Simulation summary

[r²SCAN] strontium stannate in Imma, hafnium substitutional on strontium, 1 in every 8 substituted (remark: doubtful): substitution energy E_sub = 2.65 eV